formula & symmetry & theory & result \\
\hline
SrV10O15 & Cmce & r²SCAN+U & lowest optical vibration at Γ 40 cm⁻¹ \\
ThVO3 & Pnma & r²SCAN+U & lowest optical vibration at Γ 52 cm⁻¹ \\
nickel monoxide & No. 225 & r²SCAN+U & lowest optical vibration at Γ 390 cm⁻¹ \\
SnTi₄Cu₅Na₁₀O₂₀ & No. 12 & r²SCAN+U & lowest optical vibration at Γ 108 cm⁻¹ \\
rhombohedral bismuth iodide & - & r²SCAN+D4 & lowest optical vibration at Γ 34 cm⁻¹; highest vibration at Γ, with the longitudinal shift 149 cm⁻¹; least principal static permittivity 5.74 \\
InGeSiP & Pmn21 & r²SCAN+rVV10 & lowest optical vibration at Γ 62 cm⁻¹; highest vibration at Γ, with the longitudinal shift 469 cm⁻¹; polar coupling factor 1/ε∞ − 1/ε0 0.0102 \\
CoTiTa2O8 & Immm & r²SCAN+U & lowest optical vibration at Γ -34 cm⁻¹ \\
iron(III) antimonate & No. 65 & r²SCAN+U & lowest optical vibration at Γ 134 cm⁻¹ \\